{"compound": "(1 0 0)-oriented tetragonal In4AlP3Sb2 surface", "space_group": "I-4m2", "system": "d_slab = 6.4 Å", "method": "hybrid DFT (HSE06)", "surface energy γ [J m⁻²]": 0.63}
{"compound": "(0 0 1)-oriented monoclinic Cu6Zn5Ge surface", "space_group": "P2/m", "system": "d_slab = 6.4 Å", "method": "DFT (LDA)", "remark": "doubtful: it includes the strain energy of another functional's geometry", "surface energy γ [J m⁻²]": 1.40}
{"compound": "(1 0 0)-oriented monoclinic Li2MnTeO6 surface", "space_group": "C2", "system": "d_slab = 7.1 Å", "method": "hybrid DFT (HSE06)", "surface energy γ [J m⁻²]": 1.22}
{"compound": "Ba2AgSi", "space_group": "R3m", "system": "(11-20) surface, 4.6 Å film", "method": "MACE-MPA-0 (machine-learned potential)", "surface energy γ [J m⁻²]": 0.49}
{"compound": "(1 0 0)-oriented tetragonal Rb4GaI5 surface", "space_group": "I4", "system": "d_slab = 16.9 Å", "method": "DFT (r2SCAN)", "surface energy γ [J m⁻²]": 0.12}
{"compound": "La4InTe3", "space_group": "I4/mmm", "system": "(100) surface, 12.8 Å film", "method": "hybrid DFT (HSE06)", "remark": "doubtful: it includes the strain energy of another functional's geometry", "surface energy γ [J m⁻²]": 0.49}
{"compound": "(1 1 0)-oriented monoclinic GdCuS2 surface", "space_group": "P2_1/c", "system": "d_slab = 9.3 Å", "method": "MACE-MPA-0 (machine-learned potential)", "surface energy γ [J m⁻²]": 0.59}
{"compound": "(0 1 0)-oriented orthorhombic In2Ga3As2Sb3 surface", "space_group": "Imm2", "system": "d_slab = 8.6 Å", "method": "DFT (r2SCAN)", "surface energy γ [J m⁻²]": 0.52}
{"compound": "(10-11)-oriented trigonal PbMn2Cl6 surface", "space_group": "P-31m", "system": "d_slab = 12.4 Å", "method": "DFT (r2SCAN)", "surface energy γ [J m⁻²]": 0.21}
{"compound": "(1 0 0)-oriented monoclinic Co2Ge3O8 surface", "space_group": "C2/m", "system": "d_slab = 14.3 Å", "method": "rigid-ion Morse (force field)", "surface energy γ [J m⁻²]": 0.86}
{"compound": "(10-10)-oriented trigonal CdZn2S3 surface", "space_group": "P31m", "system": "d_slab = 11.7 Å", "method": "PET-OMAD-S (machine-learned potential)", "surface energy γ [J m⁻²]": 0.40}
{"compound": "(11-20)-oriented rhombohedral MgLa2SnO6 surface", "space_group": "R-3", "system": "d_slab = 8.5 Å", "method": "DFT-PBEsol", "surface energy γ [J m⁻²]": 1.11}
{"compound": "(11-20)-oriented rhombohedral PtAu3 surface", "space_group": "R-3m", "system": "d_slab = 5.7 Å", "method": "DFT (r2SCAN)", "surface energy γ [J m⁻²]": 1.36}
{"compound": "(0 0 1)-oriented monoclinic KNaRu2O6 surface", "space_group": "C2/c", "system": "d_slab = 3.4 Å", "method": "MACE-MPA-0 (machine-learned potential)", "remark": "not the ground state", "surface energy γ [J m⁻²]": 0.35}
{"compound": "(11-20)-oriented trigonal K2PbSnAs2 surface", "space_group": "P3m1", "system": "d_slab = 6.3 Å", "method": "rev-vdW-DF2", "remark": "doubtful: it includes the strain energy of another functional's geometry", "surface energy γ [J m⁻²]": 0.45}
{"compound": "(0001)-oriented hexagonal Bi3Se3O surface", "space_group": "P6_3/m", "system": "d_slab = 15.1 Å", "method": "DFT-PBEsol", "surface energy γ [J m⁻²]": 0.24}
{"compound": "(11-20)-oriented rhombohedral Ca2LaZn2Ga2 surface", "space_group": "R-3m", "system": "d_slab = 11.1 Å", "method": "hybrid DFT (HSE06)", "remark": "doubtful: it includes the strain energy of another functional's geometry", "surface energy γ [J m⁻²]": 1.04}
{"compound": "MgIn3Sn2", "space_group": "Cmmm", "system": "(010) surface, 14.3 Å film", "method": "DFT (r2SCAN)", "remark": "doubtful", "surface energy γ [J m⁻²]": 0.31}
{"compound": "TiW3", "space_group": "Immm", "system": "(010) surface, 4.4 Å film", "method": "HSEsol", "remark": "doubtful: it includes the strain energy of another functional's geometry", "surface energy γ [J m⁻²]": 3.37}
{"compound": "(10-10)-oriented rhombohedral Sc2Rh4ZnSn surface", "space_group": "R-3m", "system": "d_slab = 6.4 Å", "method": "DFT (r2SCAN)", "surface energy γ [J m⁻²]": 1.95}
{"compound": "(11-20)-oriented trigonal ZrNb2WN4 surface", "space_group": "P3m1", "system": "d_slab = 5.9 Å", "method": "optPBE-vdW", "remark": "doubtful: it includes the strain energy of another functional's geometry", "surface energy γ [J m⁻²]": 2.27}
{"compound": "Ca2Zn3Al", "space_group": "P63/mmc", "system": "(10-10) surface, 9.6 Å film", "method": "PET-OMat-S (machine-learned potential)", "surface energy γ [J m⁻²]": 0.58}
{"compound": "(0 1 0)-oriented orthorhombic Cd3Se2Te surface", "space_group": "Imm2", "system": "d_slab = 13.2 Å", "method": "DFT-PBEsol", "surface energy γ [J m⁻²]": 0.34}
{"compound": "(10-11)-oriented rhombohedral Co2AgSn4 surface", "space_group": "R-3m", "system": "d_slab = 7.1 Å", "method": "r²SCAN+rVV10", "remark": "doubtful: it includes the strain energy of another functional's geometry", "surface energy γ [J m⁻²]": 1.13}